formula	symmetry	system	theory	remark	result
MnGa2S4	I-4	Pb substituting for Ga (site 1 of 2), 1 in 10	r²SCAN	-	lattice parameter a 5.523 Å; lattice constant c 10.34 Å; ⟨dNN⟩ (dopant site, 4-fold coordination) 2.668 Å; change in average atomic volume 3.103 %
triclinic HfTiNi2Si8	P1	neutral Si vacancy (site 1 of 8), 36-atom simulation cell	r²SCAN	doubtful: a label or description may not fit the structure that was computed	density of states within about 0.4 eV of the Fermi energy 0.359 states/eV per atom
monoclinic Y2Zr2N3	C2/m	(001)-oriented surface, t_film = 5.5 Å	GGA-PBEsol	-	calculated band gap 0.00 eV
tetragonal CdAs2	P4_12_12	-	PET-OMAD-S (machine-learned potential)	-	cell volume per atom 27.0 Å^3/atom
monoclinic Cu2InSeS2	Cc	(010)-oriented surface, t_film = 5.8 Å	PET-OMAD-S (machine-learned potential)	-	γ_surf 0.50 J/m2
orthorhombic CaCu2In	Pmma	(001)-oriented surface, t_film = 14.3 Å	GGA-PBEsol	-	γ_surf 0.74 J/m2
ZrF4	-	2D sheet	HSE	-	calculated largest gap near EF 7.968 eV; calculated HOMO-LUMO energy gap ΔEHL 7.968 eV
TiNb2Sn	P42/mmc	-	r²SCAN	-	lattice parameter a 5.236 Å; lattice constant c 5.370 Å
tetragonal Fe2CoNi9	P4/mmm	-	r²SCAN	-	lattice parameter a 3.493 Å; lattice constant c 10.59 Å
orthorhombic BaZn2Al5	Immm	-	PET-MAD-S 1.6 (machine-learned potential)	-	cell volume per atom 19.9 Å^3/atom
Pb7SnS8	P4/mmm	neutral Pb vacancy (site 1 of 4), 32-atom cell, from the pure elements	HSE	doubtful: a reported test of magnetic order or of stability may not show what is said of it	defect formation enthalpy ΔHf 2.60 eV
MoB	C2/c	Ru substituting for Mo, 1 in 14	HSE	-	density of states within about 0.4 eV of the Fermi energy 0.331 states/eV per atom
NbCo4Al5	P4/mmm	(110) surface, 4.0 Å film	HSE	-	calculated band gap 0.00 eV
tetragonal RhAl8	I4/mmm	-	SCAN+rVV10	doubtful: it includes the strain energy of another functional's geometry	E_form -0.27 eV per atom
HfTiS4	P21/m	neutral S vacancy (next to 2 Hf and 1 Ti), 36-atom cell	rVV10	doubtful: the moment doesn't fit the electron count, so bands are partly filled on this k-mesh	net μ_spin per cell 1.78 μB; largest local spin magnetic moment μ_spin 0.265 μB
Ru3PtPd2Si3	Pm	Pb substituting for Pt, 1 in 4	GGA-PBEsol	-	density of states within about 0.4 eV of the Fermi energy 0.708 states/eV per atom